First-principles data

## Pb$_{2}$ZrTiO$_{6}$ (PZT 50/50) (R3m), Pt substituting for Zr (PtZr)
DFT-r2SCAN results
remark: this charge state isn't settled
Q$_{Bader}$(Pt), q = +5: 1.91 e